Computed values

Crystal; System; Method; Remark; Result
Al in place of Hf paired with a vacancy of O at the 180° domain wall on (010) in polar orthorhombic (Pca21) HfO2; with the tetragonal pattern reversed and the polar layers in register, which is locally Pbca, charge +1, defect at (0, 0, 0) and (0.25, -0.25, -0.25) of the non-polar parent's cell, 3-fold O site, one defect per 53 Å² of wall; r²SCAN+rVV10; -; "distance from Al to its nearest bonded neighbour at the lowest-energy domain-wall site 1.91 angstrom; Bader atomic charge of Al in the minimum-energy configuration at the domain wall 2.59 e; distance from Al to its nearest bonded neighbor in the preferred domain 1.91 angstrom; Al Bader charge in the more stable domain 2.59 e"
Al in place of Hf paired with a vacancy of O at the 180° domain wall on (100) in polar orthorhombic (Pca21) Hf0.5Zr0.5O2; with the tetragonal pattern reversed and the polar layers in register, cations ordered in planes that alternate along c, charge +1, defect at (0, 0, 0) and (-0.25, -0.25, -0.25) of the non-polar parent's cell, 3-fold O site, one defect per 51 Å² of wall; r²SCAN+rVV10; the defect changes its form as the wall passes; "distance from Al to its nearest bonded neighbor in the preferred domain 1.81 angstrom; Al Bader charge in the more stable domain 2.58 e"